## ZnGa9As9S (space group R3m)
r2SCAN+rVV10 results
density: 5.23 g cm⁻³
E_compound − E_competing phases: 13 meV/atom
E_coh: 3.46 eV atom⁻¹

## GdZn3 (space group Pnma)
r2SCAN meta-GGA results
density: 8.00 g cm⁻³
E_compound − E_competing phases: -2 meV/atom
E_coh: 2.47 eV atom⁻¹
Fermi-level density of states: 0.51 per eV per atom

## BaPt2 (space group Fd-3m)
r2SCAN meta-GGA results
density: 13.74 g cm⁻³
E_compound − E_competing phases: -44 meV/atom
E_coh: 5.31 eV atom⁻¹
Fermi-level density of states: 0.46 per eV per atom

## ZrCoSi (space group Pnma)
r2SCAN meta-GGA results
density: 6.68 g cm⁻³
E_coh: 5.84 eV atom⁻¹
Fermi-level density of states: 0.448 per eV per atom

## YbZn2 (space group Imma)
r2SCAN meta-GGA results
density: 8.58 g cm⁻³
E_compound − E_competing phases: -43 meV/atom
E_coh: 2.04 eV atom⁻¹
Fermi-level density of states: 0.85 per eV per atom

## GaAlN2 (space group P3m1)
r2SCAN meta-GGA results
density: 4.75 g cm⁻³
E_compound − E_competing phases: 8 meV/atom
E_coh: 5.14 eV atom⁻¹

## Ba7PdAl16O32 (space group P1)
r2SCAN0 results
density: 4.10 g cm⁻³
E_compound − E_competing phases: 44 meV/atom

## In4C3 (space group R-3m), spin-unpolarized
r2SCAN meta-GGA results
density: 6.93 g cm⁻³
E_coh: 3.75 eV atom⁻¹
Fermi-level density of states: 0.01 per eV per atom

## BaPbF6 (space group R-3m)
r2SCAN meta-GGA results
density: 6.00 g cm⁻³
E_compound − E_competing phases: 12 meV/atom
E_coh: 4.22 eV atom⁻¹

## ScMgIn (space group P-62m)
r2SCAN meta-GGA results
density: 4.46 g cm⁻³
E_compound − E_competing phases: 20 meV/atom
E_coh: 3.08 eV atom⁻¹
Fermi-level density of states: 0.17 per eV per atom

## K2SnSb2Se6 (space group P-3)
r2SCAN+rVV10 results
density: 4.56 g cm⁻³
E_compound − E_competing phases: 8 meV/atom
E_coh: 3.17 eV atom⁻¹

## AgCdAlTe3 (space group Cm)
r2SCAN meta-GGA results
density: 5.41 g cm⁻³
E_compound − E_competing phases: 19 meV/atom
E_coh: 2.85 eV atom⁻¹

## YSc5N6 (space group C2/m)
r2SCAN meta-GGA results
density: 4.61 g cm⁻³
E_compound − E_competing phases: 39 meV/atom
E_coh: 6.52 eV atom⁻¹

## BiAsSe3 (space group R3m)
optB86b-vdW results
density: 6.69 g cm⁻³
E_compound − E_competing phases: 30 meV/atom

## Cs3ScV2O8 (space group P-3m1)
r2SCAN+rVV10 results
density: 4.51 g cm⁻³
E_compound − E_competing phases: -12 meV/atom
E_coh: 5.60 eV atom⁻¹

## TaRhP (space group Pnma)
r2SCAN+rVV10 results
density: 12.48 g cm⁻³
E_compound − E_competing phases: 23 meV/atom
E_coh: 6.78 eV atom⁻¹
Fermi-level density of states: 0.56 per eV per atom